r2SCAN meta-GGA gives NiAl5 (space group I4/mcm) an RMS Fermi velocity v_F,rms of 7.19 10⁵ m/s, an intraband plasma frequency for a-axis polarisation of 3.88 eV, an ω_p,b of 3.88 eV and a Drude plasma frequency for E ∥ c of 5.47 eV.

DFT (PBEsol) gives the Pd5InAs (001) surface (space group P4/mmm) a surface energy per unit area of 1.61 J/m2.

r2SCAN+D4 predicts that As8Se3 (space group R-3m) has a bulk elastic modulus of 38 GPa.

r2SCAN meta-GGA predicts that the Mg2Te3O8 (111) surface (space group C2/c) has a surface energy per unit area of 0.48 J/m2.